First-principles data

We ran optB88-vdW//r2SCAN+rVV10 on the reaction N-H* + Hf(OiPr)4 → N-Hf(OiPr)3* + iPrOH (Hf(OiPr)4 = tetraisopropoxohafnium) at a full inhibitor layer of acetylacetone (enol) (bound by Hacac + NH2* → C5H7O2* + NH3; 3.4 per nm²) on amorphous Si3N4 with 4.3×10¹⁴ cm⁻² NH2 and 4.3×10¹⁴ cm⁻² NH (simulation cell cross-section 1.16 nm²) (remark: not checked against measurements; from a constrained structure, not a true saddle; its edge-sharing tetrahedra may be unusually reactive; one patch of a glass that a learned potential made; the slab has a lower form) and found that its ΔETS (vs. separated reactants) is 3.99 eV and its shift of the transition-state energy by the inhibitor, inhibited less uninhibited surface, each at its best site is 5.26 eV.

We ran HSE06-D3(BJ)//r2SCAN+rVV10 on the reaction [C4H10O3P]* + Ru(dmbd)(CO)3 → [C4H10O3P]Ru(dmbd)(CO)2* + CO (Ru(dmbd)(CO)3 = tricarbonyl(2,3-dimethylbutadiene)ruthenium) at a full inhibitor layer of butylphosphonic acid (bound by BuPO3H2 + OH* → PC4H10O3* + H2O; 3.4 per nm²) on amorphous SiO2 surface with an OH density of 4.1 nm⁻² (simulation cell cross-section 1.45 nm²) (remark: not checked against measurements; an unconfirmed saddle; one patch of a glass that a learned potential made; the slab has a lower form) and found that its ΔETS (vs. separated reactants) is 0.93 eV and its transition-state energy relative to the adsorbed state is 1.69 eV.

When the reaction [C5H5N]* + Ru(chd)(CO)3 → [C5H5N]Ru(chd)(CO)2* + CO (Ru(chd)(CO)3 = tricarbonyl(1,3-cyclohexadiene)ruthenium) at a full inhibitor layer of pyridine (bound by pyridine → pyridine*; 2.5 per nm²) on clean Ru(0001) (simulation cell cross-section 1.57 nm²) is calculated with optB88-vdW//r2SCAN+rVV10 (remark: not checked against measurements), the ΔETS (vs. separated reactants) is 0.87 eV, the transition-state energy relative to the adsorbed state is 1.65 eV, the final-state energy with products adsorbed, relative to reactants at infinite separation is 0.43 eV and the reaction energy between isolated reactants and isolated products is 0.63 eV.

When the reaction [C6H13S]* + MoCl5 → Cl* + [C6H13S]MoCl4 at a full inhibitor layer of hexanethiol (bound by HexSH + OH* → C6H13S* + H2O; 4.5 per nm²) on amorphous Al2O3 with 7.2 OH per nm² (1.11 nm² cell) is calculated with optB88-vdW//r2SCAN+rVV10 (remark: not checked against measurements; from a constrained structure, not a true saddle; one patch of a glass that a learned potential made; the slab has a lower form; the top may be a constrained point on the way into the layer), the ΔETS (vs. separated reactants) is 0.05 eV.

We ran r2SCAN+rVV10 on the reaction [C4H11OSi]* + Hf(NMe2)4 → NMe2* + [C4H11OSi]Hf(NMe2)3* (Hf(NMe2)4 = tetrakis(dimethylamido)hafnium) at a full inhibitor layer of methoxytrimethylsilane (bound by SiMe3(OMe) → SiC4H11O* + ½ H2; 2.7 per nm²) on clean W(110) (simulation cell cross-section 1.48 nm²) (remark: not checked against measurements; an unconfirmed saddle) and found that its ΔETS (vs. separated reactants) is 1.11 eV and its transition-state energy relative to the adsorbed state is 1.77 eV.

When the reaction RuCp2 → C10H9Ru* + H* (by C-H scission; RuCp2 = bis(cyclopentadienyl)ruthenium) at a full inhibitor layer of butylphosphonic acid (bound by BuPO3H2 → PC4H10O3* + ½ H2; 5.4 per nm²), less one molecule per cell, on clean Cu(111) (simulation cell cross-section 1.48 nm²) is calculated with rev-vdW-DF2//r2SCAN+rVV10 (remark: not checked against measurements; a higher saddle may lie on the way; an unconfirmed saddle; the inhibitors move aside, over an unknown barrier; the reference layer relaxed to a lower form), the ΔETS (vs. separated reactants) is 3.58 eV, the transition-state energy relative to the adsorbed state is 4.00 eV and the shift of the transition-state energy by the inhibitor, inhibited less uninhibited surface, each at its best site is 3.11 eV.

When the reaction HfCl4 → HfCl3* + Cl* at a full inhibitor layer of butylphosphonic acid (bound by BuPO3H2 + OH* → PC4H10O3* + H2O; 3.3 per nm²) on amorphous HfO2 surface with an OH density of 6.7 nm⁻² (simulation cell cross-section 1.19 nm²) is calculated with HSE06-D3(BJ)//r2SCAN+rVV10 (remark: not checked against measurements; a lower path may exist; one patch of a glass that a learned potential made; the top may be a constrained point on the way into the layer), the ΔETS (vs. separated reactants) is -0.43 eV and the shift of the transition-state energy by the inhibitor, inhibited less uninhibited surface, each at its best site is 1.94 eV.

We ran r2SCAN+rVV10 on the reaction [C2H6N]* + RuCp2 → C5H5* + [C2H6N]Ru(C5H5) (RuCp2 = bis(cyclopentadienyl)ruthenium) at a full inhibitor layer of bis(dimethylamino)dimethylsilane (bound by SiMe2(NMe2)2 → SiC4H12N* + C2H6N*; 1.1 per nm²) on clean TiN(100) surface (simulation cell cross-section 1.78 nm²) (remark: not checked against measurements; a structure isn't fully relaxed; from a constrained structure, not a true saddle) and found that its ΔETS (vs. separated reactants) is 2.95 eV.

When the reaction Hf(NMe2)4 → C8H23HfN4* + H* (by C-H scission; Hf(NMe2)4 = tetrakis(dimethylamido)hafnium) at a full inhibitor layer of acetylacetone (enol) (bound by Hacac → C5H7O2* + ½ H2; 2.4 per nm²), less one molecule per cell, on clean Pt(111) (simulation cell cross-section 1.67 nm²) is calculated with optB88-vdW//r2SCAN+rVV10 (remark: not checked against measurements), the ΔETS (vs. separated reactants) is -0.92 eV, the transition-state energy relative to the adsorbed state is 0.43 eV, the shift of the transition-state energy by the inhibitor, inhibited less uninhibited surface, each at its best site is 1.99 eV and the final-state energy with products adsorbed, relative to reactants at infinite separation is -1.49 eV.

We ran optB88-vdW//r2SCAN+rVV10 on the reaction MoO2(acac)2 → C10H13MoO6* + H* (by C-H scission; MoO2(acac)2 = bis(acetylacetonato)dioxomolybdenum) at a full inhibitor layer of (dimethylamino)trimethylsilane (bound by SiMe3(NMe2) → SiC5H14N* + ½ H2; 2.0 per nm²), less one molecule per cell, on clean Mo(110) (simulation cell cross-section 1.54 nm²) (remark: not checked against measurements; its electronic state is in doubt) and found that its ΔETS (vs. separated reactants) is -4.99 eV, its transition-state energy relative to the adsorbed state is 0.22 eV, its shift of the transition-state energy by the inhibitor, inhibited less uninhibited surface, each at its best site is 0.75 eV and its final-state energy with products adsorbed, relative to reactants at infinite separation is -5.64 eV.